First-principles data

According to DFT-r2SCAN, strontium hexafluoroarsenate in Pm-3m has a VB1–VB2 splitting of 0.06 eV.
At the r2SCAN+rVV10 level, Mo2Se3S in P-6m2 shows a VB1–VB2 splitting of 0.01 eV.
According to DFT-r2SCAN, RbLiTeO4 in I-4 has a VB1–VB2 splitting of 0.00 eV.
At the r2SCAN+rVV10 level, C2H5O3Re in P21/c shows a VB1–VB2 splitting of 0.00 eV.
At the DFT-r2SCAN level, BaMgHF3 in Cmcm shows a VB1–VB2 splitting of 1.21 eV.
According to DFT-r2SCAN, Li2GeO3 in Cmc21 has a VB1–VB2 splitting of 0.00 eV.
At the DFT-r2SCAN level, ordered Na1.5Li0.5PtO3 in C2/m shows a VB1–VB2 splitting of 0.08 eV.
At the r2SCAN+rVV10 level, NbSeBr3 in P2/c shows a VB1–VB2 splitting of 0.04 eV.
According to r2SCAN+rVV10, SiPF in P3m1 has a VB1–VB2 splitting of 0.00 eV.
At the r2SCAN+rVV10 level, BaAg2SnSe2S2 in C2 shows a VB1–VB2 splitting of 1.68 eV.
At the DFT-r2SCAN level, Na5Zr2F13 (sodium zirconium fluoride) in C2/m shows a VB1–VB2 splitting of 0.00 eV.
At the r2SCAN+rVV10 level, Na3Pm2BiSe6 (sodium promethium bismuth selenide) in C2/m shows a VB1–VB2 splitting of 0.01 eV.
At the r2SCAN+rVV10 level, Sr2SnS4 (strontium tin sulfide) in Ama2 shows a VB1–VB2 splitting of 0.00 eV.
At the r2SCAN+rVV10 level, ordered K1.5Li1.5As in R-3m shows a VB1–VB2 splitting of 0.00 eV.
According to r2SCAN+rVV10, YAgSe2 (yttrium silver selenide) in P3m1 has a VB1–VB2 splitting of 0.00 eV.
At the r2SCAN+rVV10 level, C15H17IO3 in P-1 shows a VB1–VB2 splitting of 0.03 eV.